DFT results

| formula | space group | method | magnetization M [μB/atom] | experimental value |
|---|---|---|---|---|
| Th3SnC | Cmcm | r2SCAN | 0.0 | - |
| HfO₃Sn | R3̄ | HSE06+D3 | 0.0 | - |
| N₃SrW | P2₁/c | r2SCAN+rVV10 | 0.0 | - |
| L11 CuNi | - | PBEsol | 0.0 | - |
| TlAgHgSe3 | Cm | r2SCAN+rVV10 | 0.0 | - |
| Cu₃PS₂Te₂ | Pmn2₁ | r2SCAN | 0.0 | - |
| cubic perovskite BaMoO3 | Pm-3m | PBEsol | 0.0 | - |
| B₆Co₂₁Sn₂ | Fm3̄m | r2SCAN | 0.9 | saturation moment per atom = 0.514 μB (tau (Cr23C6 type), per Co atom, extrapolated to 0 K and infinite field) |